DFT results

With r2SCAN+rVV10+SOC, we obtain for a two-dimensional (2D) nanosheet of MoSe$_{2}$ (using the MoS$_{2}$ cell parameters) an electron affinity of 3.8 eV.
Calculations on AlGaP$_{2}$ (R3m, No. 160) with PBEsol yield a hole effective mass m$_{h}$* harmonically averaged over directions of 0.262 m₀.
Calculations on GaInTe$_{2}$ (P4/mmm, No. 123) with PET-OMAD-S (machine-learned potential) yield a volume of 27 Å^3/atom.
With AM05, we obtain for GaCu$_{3}$Ni$_{3}$Li (Amm2, No. 38) an E$_{f}$ of -0.1 eV per atom.